Calculated properties

Crystal	Space group	Method	Remark	ΔH_mix relative to Mo4WAl (C2/m) and Nb4WAl (C2/m) [meV/atom]
monoclinic NbMo3WAl	Cm	r²SCAN-L	doubtful: it includes the strain energy of another functional's geometry	-4.521